DFT results

Q: What does r²SCAN+rVV10 give for initially clean rutile SnO2(110) with 1.6 O atoms per nm² each replaced by 2 Cl atoms (1.29 nm² slab cell) (remark: from a provisional projection; sensitive to the slab's thickness)?
A: The ICOHP(Cl-Sn), mean for added Cl bonded to 2 Sn is -3.84 eV and the mean ICOBI per Cl–Sn bond, added Cl with 2 Sn neighbors is 0.49.